First-principles data

gaseous InHBr (name: bromohydridoindium) was studied in ωB97X-D3(BJ), where its harmonic vibrational frequency of mode 1 of 3 (ascending order) equals 252 cm-1, its harmonic vibrational frequency of mode 2 of 3 (ascending order) equals 429 cm-1 and its harmonic vibrational frequency of mode 3 of 3 (ascending order) equals 1629 cm-1.